With r²SCAN, we obtain for Y3Ni6Si2 (space group Im-3m) a reflectance (λ = 450 nm) of 44 %, a reflectance (λ = 550 nm) of 66 %, a reflectance (λ = 633 nm) of 67 % and a reflectance (λ = 650 nm) of 68 %. With r²SCAN, we obtain for ordered Mg0.5Zn0.5Ni3N (space group Fm-3m) a reflectance (λ = 450 nm) of 42 %, a reflectance (λ = 550 nm) of 33 %, a reflectance (λ = 633 nm) of 45 % and a reflectance (λ = 650 nm) of 46 %. Calculations on YAl4Sn (space group F-43m) with r²SCAN yield a reflectance (λ = 450 nm) of 70 %, a reflectance (λ = 550 nm) of 73 %, a reflectance (λ = 633 nm) of 75 % and a reflectance (λ = 650 nm) of 77 %. Calculations on Sm4MgRh (space group F-43m) with r²SCAN yield a reflectance (λ = 450 nm) of 55 %, a reflectance (λ = 550 nm) of 60 %, a reflectance (λ = 633 nm) of 55 % and a reflectance (λ = 650 nm) of 55 %. With r²SCAN, we obtain for Sr3YPt8 (space group R3m) a reflectance (λ = 450 nm) of 53 %, a reflectance (λ = 550 nm) of 60 %, a reflectance (λ = 633 nm) of 58 % and a reflectance (λ = 650 nm) of 58 %. Calculations on Mg4AuZn3 (space group R-3m) with r²SCAN yield a reflectance (λ = 450 nm) of 80 %, a reflectance (λ = 550 nm) of 89 %, a reflectance (λ = 633 nm) of 90 % and a reflectance (λ = 650 nm) of 90 %. With r²SCAN, we obtain for PdPt3Cu2 (space group Fddd) a reflectance (λ = 450 nm) of 63 %, a reflectance (λ = 550 nm) of 67 %, a reflectance (λ = 633 nm) of 71 % and a reflectance (λ = 650 nm) of 72 %. With r²SCAN, we obtain for Ca2Ni3Si2 (space group Pmma) a reflectance (λ = 450 nm) of 49 %, a reflectance (λ = 550 nm) of 53 %, a reflectance (λ = 633 nm) of 57 % and a reflectance (λ = 650 nm) of 57 %. With r2SCAN+rVV10, we obtain for CsTl2Bi (space group Pmmn) a reflectance (λ = 450 nm) of 52 %, a reflectance (λ = 550 nm) of 49 %, a reflectance (λ = 633 nm) of 45 % and a reflectance (λ = 650 nm) of 45 %. Calculations on Eu4Ir (space group I41/amd) with r²SCAN yield a reflectance (λ = 450 nm) of 45 %, a reflectance (λ = 550 nm) of 44 %, a reflectance (λ = 633 nm) of 48 % and a reflectance (λ = 650 nm) of 50 %. With r²SCAN, we obtain for Y4NiAg (space group F-43m) a reflectance (λ = 450 nm) of 60 %, a reflectance (λ = 550 nm) of 57 %, a reflectance (λ = 633 nm) of 54 % and a reflectance (λ = 650 nm) of 53 %. With r²SCAN, we obtain for La4Zn2O (space group I4/mmm) a reflectance (λ = 450 nm) of 56 %, a reflectance (λ = 550 nm) of 61 %, a reflectance (λ = 633 nm) of 55 % and a reflectance (λ = 650 nm) of 55 %.